| Crystal | Space group | Case | Theory | Remark | Marcus barrier for hole capture in charge state -2 [eV] |
|---|---|---|---|---|---|
| bixbyite diindium trioxide | Ia-3 | vacancy–Sn complex (V_In–Sn_In), on the In site with 6 O neighbours at a mean 2.18 Å and the In site with 6 O neighbours at a mean 2.19 Å, net spin 1 μB at charge -1 and 0 μB at charge -2, in a metastable form at charge -2 | DD-r²SCAN | one charge is never the lowest (negative U); the host also self-traps holes; such barriers missed their lab check, and real ones can be far lower | 0.25 |